| formula | symmetry | system | functional | result |
|---|---|---|---|---|
| MoCu₂Rh | P6̄m2 | Mn-on-Mo substitution, 25% Mn doping | PBEsol | density of states N(E) averaged over approximately EF ± 0.4 eV 0.871 states/eV per atom |
| Cd₃Hg₃Se₂STe₃ | Cm | neutral Te antisite on the Hg site (site 2 of 2), 36 atoms per supercell | PBE+D4 | computed E_gap (HOMO-LUMO) 0.034 eV |